Calculated properties

Task: estimate the r2SCAN result for CaRh₃Ga₂ intermetallic (space group P6/mmm, No. 191).
Answer: electrical resistivity of a square nanowire 8 nm wide at 300 K (r2SCAN) 12.5 micro-ohm cm